Calculated properties

With r²SCAN+rVV10 with HSE06 band edges, we obtain for a vertical CaFI/PdS2 heterostructure of monolayers (remark: this method failed a lab check: barrier for holes) a valence band lineup (bottom layer measured from the top layer) of 0.859 eV.
Calculations on MoSeS on phosphorene with r²SCAN+rVV10 with HSE06 band edges (remark: this method failed a lab check: barrier for holes) yield a valence band lineup (bottom layer measured from the top layer) of 0.878 eV.
With r²SCAN+rVV10 with HSE06 band edges, we obtain for a vertical CdBr2/In2Se3-oct heterostructure of monolayers (remark: this method failed a lab check: barrier for holes) a valence band lineup (bottom layer measured from the top layer) of 1.01 eV.
With r²SCAN+rVV10 with HSE06 band edges, we obtain for MoSeS on SnS (remark: this method failed a lab check: barrier for holes) a valence band lineup (bottom layer measured from the top layer) of 1.01 eV.
With r²SCAN+rVV10 with HSE06 band edges, we obtain for a vertical MgCl2/GaSe heterostructure of monolayers (remark: this method failed a lab check: barrier for holes) a valence band lineup (bottom layer measured from the top layer) of 2.90 eV.
Calculations on a vertical PtO2/InSe heterostructure of monolayers with r²SCAN+rVV10 with HSE06 band edges (remark: this method failed a lab check: barrier for holes) yield a valence band lineup (bottom layer measured from the top layer) of 1.67 eV.
Calculations on a vertical LaOCl/HfS2 heterostructure of monolayers with r²SCAN+rVV10 with HSE06 band edges (remark: this method failed a lab check: barrier for holes) yield a valence band lineup (bottom layer measured from the top layer) of 1.16 eV.
With r²SCAN+rVV10 with HSE06 band edges, we obtain for SnS on PdS2 (remark: this method failed a lab check: barrier for holes) a valence band lineup (bottom layer measured from the top layer) of -0.990 eV.